When the band of the antisymmetric Si-O stretch of O bonded to two Si (one mode per cell) at the reacting site before the step O-SiMe3* + MoO2Cl2 → O-MoO2Cl* + SiMe3Cl (earlier: SiMe3(NMe2) binds at O-H and loses NMe2 as HNMe2) on α-cristobalite SiO$_2$(101) slab bearing 4.9 single silanols (≡Si-OH) per square nanometer of surface (lateral cell size 1.6 nm²) is calculated with rev-vdW-DF2, the average interatomic distance in the bonds that stretch is 1.640 Å.